SevenNet-0 (machine-learned potential) predicts that wurtzite gallium arsenide has a lowest optical-branch frequency at the BZ center (negative for an imaginary mode) of 65.34 cm⁻¹. EAM (force field) predicts that B2 NiAl (Pm-3m) (+2% uniaxial strain along [111], other dimensions held) has a lowest optical-branch frequency at the BZ center (negative for an imaginary mode) of 245.3 cm⁻¹. DFT-PBE gives aluminum silicide (AlSi3) (No. 187) a lowest optical-branch frequency at the BZ center (negative for an imaginary mode) of -41.69 cm⁻¹. PET-MAD-S 1.6 (machine-learned potential) predicts that GaAl3NSb3 (Cm) has a lowest optical-branch frequency at the BZ center (negative for an imaginary mode) of -118.8 cm⁻¹. PET-OMat-S (machine-learned potential) predicts that barium europium vanadium oxide (BaEuV2O6) (No. 123) has a lowest optical-branch frequency at the BZ center (negative for an imaginary mode) of -69.81 cm⁻¹. MACE-MPA-0 (machine-learned potential) gives strontium scandium zirconium oxide (SrSc2ZrO6) (No. 155) a lowest optical-branch frequency at the BZ center (negative for an imaginary mode) of -251.9 cm⁻¹. vdW-DF-cx gives SnWO5 (I4mm) a lowest optical-branch frequency at the BZ center (negative for an imaginary mode) of -172.2 cm⁻¹. DFT-PBEsol gives TeSe3 (P4/mmm) (+1.6% uniaxial strain along [001], other dimensions held) a lowest optical-branch frequency at the BZ center (negative for an imaginary mode) of 58.76 cm⁻¹. DFT-PBE gives Li2O (Pn-3m) a lowest optical-branch frequency at the BZ center (negative for an imaginary mode) of 30.64 cm⁻¹. MACE-MPA-0+D3(BJ) (machine-learned potential) predicts that cesium gold selenide (CsAu3Se2) (No. 164) (-1.5% biaxial strain parallel to (10-10)) has a lowest optical-branch frequency at the BZ center (negative for an imaginary mode) of 33.38 cm⁻¹. MACE-MPA-0 (machine-learned potential) gives indium gallium aluminum oxide (In2GaAlO6) (No. 146) a lowest optical-branch frequency at the BZ center (negative for an imaginary mode) of 131.3 cm⁻¹. DFT-PBE gives a 2D sheet of WTe2 (tungsten ditelluride) (+2% in-plane biaxial strain) a lowest optical-branch frequency at the BZ center (negative for an imaginary mode) of 118.6 cm⁻¹. PET-OMAD-S (machine-learned potential) predicts that TaSiC2 (No. 156) has a lowest optical-branch frequency at the BZ center (negative for an imaginary mode) of 44.86 cm⁻¹. CHGNet 0.3.0 (machine-learned potential) predicts that ordered Cs0.25K0.75Cl (No. 221) (+0.8% biaxial strain parallel to (001)) has a lowest optical-branch frequency at the BZ center (negative for an imaginary mode) of 29.79 cm⁻¹. MACE-MPA-0 (machine-learned potential) predicts that In4P2AsSb (P-4m2) (+0.75% biaxial strain in the (001) plane) has a lowest optical-branch frequency at the BZ center (negative for an imaginary mode) of 47.15 cm⁻¹. PET-OMAD-S (machine-learned potential) predicts that TiSiC2 (No. 186) has a lowest optical-branch frequency at the BZ center (negative for an imaginary mode) of 51.31 cm⁻¹.